Task: estimate the r2SCANh, of the electrons alone, at long wavelengths result for BiZrO4 (P-1).
Answer: birefringence magnitude 0.090 and refraction index 2.291

Task: estimate the HSE06, on the structure from r2SCAN, of the electrons alone, at long wavelengths result for Gd3GaS6 (Cmc21).
Answer: birefringence magnitude 0.058 and refraction index 2.395

Q: What does r2SCAN, of the electrons alone, at long wavelengths give for Ti2GeO6 (P42/mnm)?
A: The birefringence magnitude is 0.195 and the refraction index is 2.442.

Task: estimate the HSEsol, of the electrons alone, at long wavelengths result for Mg2CdSe3 (Cmc21).
Answer: birefringence magnitude 0.021 and refraction index 2.186

Task: estimate the r2SCAN, of the electrons alone, at long wavelengths result for DyInO3 (P63cm).
Answer: birefringence magnitude 0.028 and refraction index 2.021

Q: What does r2SCANh, of the electrons alone, at long wavelengths give for Zn3BeS4 (R3m)?
A: The birefringence magnitude is 0.007 and the refraction index is 2.259.

Task: estimate the r2SCANh, of the electrons alone, at long wavelengths result for CuTaO3 (C2/m).
Answer: birefringence magnitude 0.149 and refraction index 2.105

Task: estimate the r2SCANh, of the electrons alone, at long wavelengths result for DyO(NO3) (Aem2).
Answer: birefringence magnitude 0.113 and refraction index 1.703

Task: estimate the HSE06, of the electrons alone, at long wavelengths result for CdAlSbTe (R3m).
Answer: birefringence magnitude 0.041 and refraction index 2.944

Q: What does r2SCAN, of the electrons alone, at long wavelengths give for Y2Zr2O7 (Fd-3m)?
A: The birefringence magnitude is 0.000 and the refraction index is 2.090.

Task: estimate the r2SCAN, of the electrons alone, at long wavelengths result for Na3ErI6 (C2).
Answer: birefringence magnitude 0.035 and refraction index 1.869

Task: estimate the r2SCAN, of the electrons alone, at long wavelengths result for KHg2Cl5 (P21/m).
Answer: birefringence magnitude 0.133 and refraction index 1.844

Task: estimate the r2SCANh, of the electrons alone, at long wavelengths result for anti-Ruddlesden–Popper Ca4As2O (I4/mmm).
Answer: birefringence magnitude 0.077 and refraction index 2.564

Q: What does PBE0, of the electrons alone, at long wavelengths give for BiAl(BO3)2 (R-3)?
A: The birefringence magnitude is 0.099 and the refraction index is 1.941.

Q: What does HSE06, of the electrons alone, at long wavelengths give for PaSbO5 (C2/c)?
A: The birefringence magnitude is 0.122 and the refraction index is 1.995.

Task: estimate the r2SCAN, of the electrons alone, at long wavelengths result for KCuO (I4/mmm).
Answer: birefringence magnitude 0.209 and refraction index 1.919